DFT results

| Compound | System | Theory | Remark | Result |
|---|---|---|---|---|
| amorphous SiO2 with 4.1 OH per nm², carrying the product of O-H* + Ru(dmpd)2 → O-Ru(dmpd)* + Hdmpd | reaction Ru(dmpd)* + H2 → RuH* + Hdmpd, surface cell area 1.45 nm² | rev-vdW-DF2//r²SCAN+rVV10 | not checked against measurements; one patch of a glass that a learned potential made; the precursor's own reaction is doubtful; the slab has a lower form | reaction energy (from the separated reactants to the adsorbed products) -0.23 eV; reaction energy (from the separated reactants to the separated products) 2.83 eV; desorption energy of the gaseous product 3.07 eV |
| MoF6 + SiI3 → MoF5 + SiFI3 reaction with all species adsorbed on the Si-terminated (112) surface of the tetragonal phase of MoSi2 | - | optB88-vdW//rev-vdW-DF2 | this method puts whole depositions too far uphill; an adsorbate has partly split | reaction energy (each species adsorbed separately) -0.83 eV |
| reaction TiCpCl3* + Al(CH3)3* → Al(CH3)3Cl* + TiCpCl2* on Al-terminated γ-TiAl(110) | - | r²SCAN+rVV10//rev-vdW-DF2 | this method puts whole depositions too far uphill; the energy of spin polarization is rev-vdW-DF2's; the slab's lower magnetic state isn't used | reaction energy (each species adsorbed separately) -0.60 eV |
| TiN(111), with a full layer of O in the places of the next N, and H on one O in three | reaction O-H* + MoOF4 → O-MoOF3* + HF, 0.93 nm² cell | r²SCAN+rVV10 | not checked against measurements | reaction energy (from the separated reactants to the adsorbed products) -1.40 eV; reaction energy (from the separated reactants to the separated products) -0.84 eV; desorption energy of the gaseous product 0.56 eV |
| reaction Ti(CH3)2Cp2* → Ti(cyclo[CCHCHCHCH])(CH3)2(Cp)* + H* on Al-terminated Al3Ti(110) | - | RPBE//rev-vdW-DF2 | this method puts whole depositions too far uphill | reaction energy (each species adsorbed separately) 0.57 eV |
| reaction SiN(CH3)2* → N(CH3)2* + Si* on Si/Ti-terminated C54-TiSi2(131) (axes a < b < c) | - | optB88-vdW//rev-vdW-DF2 | not checked against measurements | reaction energy (each species adsorbed separately) 0.05 eV |
| elementary step H$_2$* → 2H* on Rh(111) with an O precoverage of 7.9 × 10¹⁴ atoms/cm² | supercell area of 1.01 nm² | RPBE//rev-vdW-DF2 | not checked against measurements; the search may have missed a lower arrangement of the layer | reaction energy (each species adsorbed separately) -0.08 eV |
| H-covered Ge(111) | reaction BH3(g) + H* → BH2* + H2(g) (exchange with a surface group; the two bonds swap partners) at a surface Ge atom, 1.25 nm² supercell | rev-vdW-DF2//r²SCAN+rVV10 | not checked against measurements | reaction energy (from the separated reactants to the separated products) -0.11 eV |
| the reaction CH2CHCHC* → CHCHCHC* + H* on Co/Si-terminated CoSi(100) | - | optB88-vdW//rev-vdW-DF2 | not checked against measurements | reaction energy (each species adsorbed separately) -0.07 eV |
| reaction Mo(EtCp)2* + O* → Mo(cyclo[C(CH2CH2)CHCHCHCH])(EtCp)* + OH* on Mo(110) | - | r²SCAN+rVV10//rev-vdW-DF2 | this method puts whole depositions too far uphill | reaction energy (each species adsorbed separately) 0.62 eV |
| reaction (EtCp)* → cyclo[C(CHCH3)CHCHCHCH]* + H* on Al/Ir-terminated IrAl(110) | - | optB88-vdW//rev-vdW-DF2 | not checked against measurements | reaction energy (each species adsorbed separately) -0.30 eV |
| bare W(110) | reaction phenol → OPh* + H* (by O-H scission), 1.13 nm² cell | r²SCAN+rVV10 | not checked against measurements | reaction energy (from the separated reactants to the adsorbed products) -4.28 eV |